Compound & Symmetry & Functional & ħω_p [eV] & Root-mean-square Fermi velocity [×10⁵ m/s] & λ × ρ$_{0}$ [×10⁻¹⁶ Ω m²] & Minimum plasma frequency [eV] & ω$_{p}$,max [eV] & ρλ product along the best axis [×10⁻¹⁶ Ω m²] \\
\hline
orthorhombic La$_{6}$Ge$_{2}$Si & Immm & r²SCAN & 1.29 & 1.67 & 54.9 & 1.17 & 1.39 & 48.4 \\
AgRhSe4 & P2/m & r²SCAN & 1.28 & 3.03 & 96.5 & 0.59 & 1.55 & 67.0 \\